Computed values

K$_2$IrF$_6$ [P$\bar{3}$m1] by DFT (PBEsol) => mean density of states in a window of roughly ±0.4 eV centred on E$_F$ 0.566 states/eV per atom, spin polarization around the Fermi energy -59.15 %, largest single-site spin moment (m$_{max}$) 0.550 μB
La$_2$IrRhB$_2$N$_2$ [P$\bar{4}$m2], (0 0 1) facet, 15.0-Å-thick slab by DFT (PBEsol) => calculated E$_{gap}$ 0.00 eV
Mg$_4$La$_2$IrRh [Amm2], Ca substitutional on Mg (Ca$_\text{Mg}$) (next to 2 Ir, 5 La, 4 Mg and 1 Rh), substituted fraction x = 1/12 by SCAN+rVV10 => mean density of states in a window of roughly ±0.4 eV centred on E$_F$ 0.609 states/eV per atom
Pd4Au [Immm] by EAM (force field) => cell volume per atom 15.2 Å³/atom
ZrTi$_2$Sn$_2$S$_{10}$ [C2/m], nanosheet, 2 layers thick by r2SCAN+rVV10 => E$_{vac}$ − E$_{VBM}$ 6.73 eV
ZrCoSi [P2$_1$/m] by r2SCAN meta-GGA => calculated E$_{gap}$ 0.00 eV
TiTa5Pt2 [P-4m2], neutral Pt vacancy, 32-atom cell by r2SCAN meta-GGA => avg. 1NN radial relaxation around the defect (+ outward, − inward) -0.026 Å, largest displacement magnitude among host-lattice atoms 0.064 Å
ceria (CeO$_2$) [Fm$\bar{3}$m], K substitutional on Ce (K$_\text{Ce}$), substituted fraction x = 1/8 by DFT (PBEsol) => net μ$_{spin}$ per cell 3 μB, largest single-site spin moment (m$_{max}$) 0.209 μB